Calculated properties

Task: estimate the r2SCAN+rVV10 result for AgHf4Te8 (F-43m).
Answer: average QTAIM atomic volume of Ag 23.9 Å³, average QTAIM atomic volume of Hf 15.3 Å³ and average QTAIM atomic volume of Te 39.2 Å³

Task: estimate the DFT-r2SCAN result for hexagonal Pd₆GeSb₂ (P6̄2m).
Answer: average QTAIM atomic volume of Pd 16.9 Å³, average QTAIM atomic volume of Ge 12.5 Å³ and average QTAIM atomic volume of Sb 18.3 Å³

Q: What does DFT-r2SCAN give for SnGeF6 (Fm-3m)?
A: The average QTAIM atomic volume of Sn is 20.4 Å³, the average QTAIM atomic volume of Ge is 5.5 Å³ and the average QTAIM atomic volume of F is 16.3 Å³.

Task: estimate the DFT-r2SCAN result for Mg3Rh2Cu (P4/mmm).
Answer: average QTAIM atomic volume of Mg 5.3 Å³, average QTAIM atomic volume of Rh 25.5 Å³ and average QTAIM atomic volume of Cu 22.1 Å³

Q: What does r2SCAN+rVV10 give for tetragonal LaBi₂Sb (P4/mmm)?
A: The average QTAIM atomic volume of La is 23.4 Å³, the average QTAIM atomic volume of Bi is 31.8 Å³ and the average QTAIM atomic volume of Sb is 32.7 Å³.

Q: What does DFT-r2SCAN give for ZrTi2Ni3PdAs4 (Pm)?
A: The average QTAIM atomic volume of Zr is 13.3 Å³, the average QTAIM atomic volume of Ti is 10.4 Å³, the average QTAIM atomic volume of Ni is 12.7 Å³, the average QTAIM atomic volume of Pd is 17.5 Å³ and the average QTAIM atomic volume of As is 20.2 Å³.

Task: estimate the DFT-r2SCAN result for triclinic Ir₂Cu₂Zn₅ (P1̄).
Answer: average QTAIM atomic volume of Ir 19.1 Å³, average QTAIM atomic volume of Cu 12.1 Å³ and average QTAIM atomic volume of Zn 11.3 Å³

Task: estimate the DFT-r2SCAN result for monoclinic LaPd₂Zn₂ (C2/m).
Answer: average QTAIM atomic volume of La 22.2 Å³, average QTAIM atomic volume of Pd 21.3 Å³ and average QTAIM atomic volume of Zn 16.1 Å³

Task: estimate the DFT-r2SCAN result for triclinic Pd₃CuAg (P1̄).
Answer: average QTAIM atomic volume of Pd 15.7 Å³, average QTAIM atomic volume of Cu 11.6 Å³ and average QTAIM atomic volume of Ag 15.1 Å³

Task: estimate the DFT-r2SCAN result for orthorhombic Y₃Ir₂Si₂ (Pbcm).
Answer: average QTAIM atomic volume of Y 16.0 Å³, average QTAIM atomic volume of Ir 27.4 Å³ and average QTAIM atomic volume of Si 20.3 Å³

Q: What does DFT-r2SCAN give for hexagonal Sc₆FeGa₂ (P6̄2m)?
A: The average QTAIM atomic volume of Sc is 13.8 Å³, the average QTAIM atomic volume of Fe is 34.4 Å³ and the average QTAIM atomic volume of Ga is 34.1 Å³.

Q: What does DFT-r2SCAN give for monoclinic La₂YScP₄ (P2/m)?
A: The average QTAIM atomic volume of La is 21.6 Å³, the average QTAIM atomic volume of Y is 15.2 Å³, the average QTAIM atomic volume of Sc is 11.7 Å³ and the average QTAIM atomic volume of P is 31.1 Å³.

Q: What does DFT-r2SCAN give for tetragonal Sc₂Ni₂Rh₄B (I4/mmm)?
A: The average QTAIM atomic volume of Sc is 9.6 Å³, the average QTAIM atomic volume of Ni is 12.6 Å³, the average QTAIM atomic volume of Rh is 17.3 Å³ and the average QTAIM atomic volume of B is 6.3 Å³.

Task: estimate the DFT-r2SCAN result for orthorhombic YPd₂Zn₅ (Immm).
Answer: average QTAIM atomic volume of Y 16.4 Å³, average QTAIM atomic volume of Pd 21.2 Å³ and average QTAIM atomic volume of Zn 15.3 Å³

Q: What does DFT-r2SCAN give for monoclinic Na₃Ag₂IrO₆ (C2/m)?
A: The average QTAIM atomic volume of Na is 8.0 Å³, the average QTAIM atomic volume of Ag is 17.1 Å³, the average QTAIM atomic volume of Ir is 10.7 Å³ and the average QTAIM atomic volume of O is 13.4 Å³.

Q: What does DFT-r2SCAN give for Zr2AlSn (P21/m)?
A: The average QTAIM atomic volume of Zr is 17.6 Å³, the average QTAIM atomic volume of Al is 19.9 Å³ and the average QTAIM atomic volume of Sn is 30.5 Å³.

Task: estimate the DFT-r2SCAN result for rhombohedral Hf₂Ni₂Be₁₅ (R3̄m).
Answer: average QTAIM atomic volume of Hf 14.1 Å³, average QTAIM atomic volume of Ni 24.2 Å³ and average QTAIM atomic volume of Be 4.3 Å³

Task: estimate the r2SCAN+rVV10 result for tetragonal Cs₁₀Po₄S (I4/m).
Answer: average QTAIM atomic volume of Cs 43.7 Å³, average QTAIM atomic volume of Po 71.7 Å³ and average QTAIM atomic volume of S 46.7 Å³

Q: What does DFT-r2SCAN give for hexagonal EuPdIn (P6̄2m)?
A: The average QTAIM atomic volume of Eu is 20.2 Å³, the average QTAIM atomic volume of Pd is 25.8 Å³ and the average QTAIM atomic volume of In is 24.7 Å³.

Q: What does DFT-r2SCAN give for cubic Y₃Mg₃C (Fd3̄m)?
A: The average QTAIM atomic volume of Y is 19.6 Å³, the average QTAIM atomic volume of Mg is 26.6 Å³ and the average QTAIM atomic volume of C is 23.8 Å³.

Task: estimate the DFT-r2SCAN result for cubic Ba₂Sr₆RhPt (Fm3̄m).
Answer: average QTAIM atomic volume of Ba 57.4 Å³, average QTAIM atomic volume of Sr 31.9 Å³, average QTAIM atomic volume of Rh 67.0 Å³ and average QTAIM atomic volume of Pt 62.2 Å³

Q: What does DFT-r2SCAN give for hexagonal ordered Mg₂.₅Zn₀.₅In (P6₃/mmc)?
A: The average QTAIM atomic volume of Mg is 9.2 Å³, the average QTAIM atomic volume of Zn is 36.9 Å³ and the average QTAIM atomic volume of In is 50.2 Å³.

Q: What does r2SCAN+rVV10 give for monoclinic Tl₃Cr₂NpSe₆ (C2/m)?
A: The average QTAIM atomic volume of Tl is 28.9 Å³, the average QTAIM atomic volume of Cr is 11.4 Å³, the average QTAIM atomic volume of Np is 20.9 Å³ and the average QTAIM atomic volume of Se is 28.6 Å³.

Task: estimate the DFT-r2SCAN result for tetragonal Ho₂Fe₃Si₅ (P4/mnc).
Answer: average QTAIM atomic volume of Ho 14.7 Å³, average QTAIM atomic volume of Fe 12.7 Å³ and average QTAIM atomic volume of Si 15.3 Å³

Task: estimate the DFT-r2SCAN result for beta-TiCu₄.
Answer: average QTAIM atomic volume of Ti 9.7 Å³ and average QTAIM atomic volume of Cu 13.0 Å³

Q: What does r2SCAN+rVV10 give for C3H10BaNO9P3 (P-1)?
A: The average QTAIM atomic volume of Ba is 24.0 Å³, the average QTAIM atomic volume of C is 9.8 Å³, the average QTAIM atomic volume of P is 3.4 Å³, the average QTAIM atomic volume of O is 17.2 Å³, the average QTAIM atomic volume of N is 8.5 Å³ and the average QTAIM atomic volume of H is 3.8 Å³.

Q: What does DFT-r2SCAN give for monoclinic LaY₂N₃ (C2/m)?
A: The average QTAIM atomic volume of La is 18.8 Å³, the average QTAIM atomic volume of Y is 13.5 Å³ and the average QTAIM atomic volume of N is 16.7 Å³.

Q: What does r2SCAN+rVV10 give for Ba2PtP2 (C2/m)?
A: The average QTAIM atomic volume of Ba is 26.7 Å³, the average QTAIM atomic volume of Pt is 25.2 Å³ and the average QTAIM atomic volume of P is 26.7 Å³.

Q: What does r2SCAN+U give for Ca2LaFe2GaO8 (Pm)?
A: The average QTAIM atomic volume of Ca is 11.6 Å³, the average QTAIM atomic volume of La is 17.4 Å³, the average QTAIM atomic volume of Fe is 8.6 Å³, the average QTAIM atomic volume of Ga is 6.8 Å³ and the average QTAIM atomic volume of O is 13.3 Å³.

Q: What does DFT-r2SCAN give for rhombohedral ScTa₂Mn₉ (R3̄m)?
A: The average QTAIM atomic volume of Sc is 11.6 Å³, the average QTAIM atomic volume of Ta is 17.4 Å³ and the average QTAIM atomic volume of Mn is 14.5 Å³.

Task: estimate the DFT-r2SCAN result for orthorhombic Mg₂PSe (Cmmm).
Answer: average QTAIM atomic volume of Mg 6.5 Å³, average QTAIM atomic volume of P 32.7 Å³ and average QTAIM atomic volume of Se 39.2 Å³

Q: What does DFT-r2SCAN give for Sc2Co3Ge5 (C2/c)?
A: The average QTAIM atomic volume of Sc is 11.4 Å³, the average QTAIM atomic volume of Co is 13.6 Å³ and the average QTAIM atomic volume of Ge is 17.4 Å³.